First-principles data

formula  system  theory  remark  infrared intensity I_⊥ (per cell, field perpendicular to the surface plane) [km/mol]
α-cristobalite SiO2(101) with 4.9 single silanols per nm²  band of the Si-O stretch of OH bonded to Si (mixed with the bend of OH bonded to Ge; motion of the slab's own bonds; 4 modes per cell) at the reacting site before the step Ge-O-H* + Hf(NMe2)4 → Ge-O-Hf(NMe2)3* + HNMe2 (earlier: GeCl4 binds at O-H and loses Cl as HCl, then H2O replaces the grafted group's Cl with OH, releasing HCl (three times)), 1.6 nm² cell  PBEsol  not checked against measurements  180